## AgZnGaS3 (silver zinc gallium sulfide) (Cm)
G₀W₀@r2SCAN (with r2SCAN's spin-orbit coupling added) results
computed least direct gap by G0W0 with spin-orbit coupling: 2.14 eV
computed excess of the least direct gap over the band gap by G0W0 with spin-orbit coupling: 0.04 eV

## K2Pb2Ge2O7 (P-3)
G₀W₀@r2SCAN (with r2SCAN's spin-orbit coupling added) results
computed least direct gap by G0W0 with spin-orbit coupling: 5.20 eV
computed excess of the least direct gap over the band gap by G0W0 with spin-orbit coupling: 0.26 eV

## CuAu-ordered GaAlAs2 (P-4m2)
G₀W₀@r2SCAN (with r2SCAN's spin-orbit coupling added) results
computed least direct gap by G0W0 with spin-orbit coupling: 2.11 eV
computed excess of the least direct gap over the band gap by G0W0 with spin-orbit coupling: 0.09 eV

## Sn2Te5 (tin telluride) (C2/m)
G₀W₀@r2SCAN (with r2SCAN's spin-orbit coupling added) results
computed least direct gap by G0W0 with spin-orbit coupling: 0.82 eV
computed excess of the least direct gap over the band gap by G0W0 with spin-orbit coupling: 0.41 eV

## Pb4Bi2S7 (lead bismuth sulfide) (Cmcm)
G₀W₀@r2SCAN (with r2SCAN's spin-orbit coupling added) results
computed least direct gap by G0W0 with spin-orbit coupling: 0.53 eV
computed excess of the least direct gap over the band gap by G0W0 with spin-orbit coupling: 0.00 eV

## ordered Cd0.5Zn0.5S (P-4m2)
G₀W₀@r2SCAN (with r2SCAN's spin-orbit coupling added) results
computed least direct gap by G0W0 with spin-orbit coupling: 2.88 eV
computed excess of the least direct gap over the band gap by G0W0 with spin-orbit coupling: 0.00 eV

## AgCd2ScSe2S2 (Cm)
G₀W₀@r2SCAN (with r2SCAN's spin-orbit coupling added) results
computed least direct gap by G0W0 with spin-orbit coupling: 2.31 eV
computed excess of the least direct gap over the band gap by G0W0 with spin-orbit coupling: 0.00 eV

## AgInTeSe (I212121)
G₀W₀@r2SCAN (with r2SCAN's spin-orbit coupling added) results
computed least direct gap by G0W0 with spin-orbit coupling: 0.81 eV
computed excess of the least direct gap over the band gap by G0W0 with spin-orbit coupling: 0.00 eV

## TlAg2AlTe4 (thallium silver aluminum telluride) (I-4)
G₀W₀@r2SCAN (with r2SCAN's spin-orbit coupling added) results
computed least direct gap by G0W0 with spin-orbit coupling: 0.71 eV
computed excess of the least direct gap over the band gap by G0W0 with spin-orbit coupling: 0.00 eV

## ordered Sr0.8Ca0.2O (R-3m)
G₀W₀@r2SCAN (with r2SCAN's spin-orbit coupling added) results
computed least direct gap by G0W0 with spin-orbit coupling: 5.84 eV
computed excess of the least direct gap over the band gap by G0W0 with spin-orbit coupling: 0.17 eV

## δ-calcium tellurite
G₀W₀@r2SCAN (with r2SCAN's spin-orbit coupling added) results
computed least direct gap by G0W0 with spin-orbit coupling: 5.78 eV
computed excess of the least direct gap over the band gap by G0W0 with spin-orbit coupling: 0.00 eV

## LiMgInSe3 (lithium magnesium indium selenide) (Cm)
G₀W₀@r2SCAN (with r2SCAN's spin-orbit coupling added) results
computed least direct gap by G0W0 with spin-orbit coupling: 3.20 eV
computed excess of the least direct gap over the band gap by G0W0 with spin-orbit coupling: 0.00 eV

## Sr2TaN3 (strontium tantalum nitride) (C2/c)
G₀W₀@r2SCAN (with r2SCAN's spin-orbit coupling added) results
computed least direct gap by G0W0 with spin-orbit coupling: 3.83 eV
computed excess of the least direct gap over the band gap by G0W0 with spin-orbit coupling: 0.04 eV

## HgCd2Te3 (mercury cadmium telluride) (Cc)
G₀W₀@r2SCAN (with r2SCAN's spin-orbit coupling added) results
computed least direct gap by G0W0 with spin-orbit coupling: 0.78 eV
computed excess of the least direct gap over the band gap by G0W0 with spin-orbit coupling: 0.00 eV

## Ag2GeTe2S (Cmc21)
G₀W₀@r2SCAN (with r2SCAN's spin-orbit coupling added) results
computed least direct gap by G0W0 with spin-orbit coupling: 0.78 eV
computed excess of the least direct gap over the band gap by G0W0 with spin-orbit coupling: 0.14 eV

## M'-type yttrium tantalate
G₀W₀@r2SCAN (with r2SCAN's spin-orbit coupling added) results
computed least direct gap by G0W0 with spin-orbit coupling: 6.71 eV
computed excess of the least direct gap over the band gap by G0W0 with spin-orbit coupling: 0.44 eV